{"formula": "a free-standing (001) film of 6 cation layers cut from polar orthorhombic (Pca21) Hf0.5Zr0.5O2", "case": "polar axis c, Hf and Zr in alternate planes, with 1 HCl taken up on each face per 26 Å² cell, faces named by its polarization as cut", "xc": "HSE06 on r2SCAN+rVV10 geometries", "remark": "not checked against measurements; the film left that phase as it relaxed, and what it became depends on the search; sensitive to the arrangement of H", "difference in vacuum energy level, positively poled face minus negatively poled face [eV]": 0.41}
{"formula": "freestanding HfO2 membrane with (001) faces and 2 cation layers, derived from the polar oIII polymorph (Pca2_1)", "case": "P ∥ c, 2 H2O(ads) per face, 26 Å² cell", "xc": "HSE06 on r2SCAN+rVV10 geometries", "remark": "not checked against measurements; it may have no barrier to the lower form; sensitive to the arrangement of H; only metastable", "difference in vacuum energy level, positively poled face minus negatively poled face [eV]": -0.43}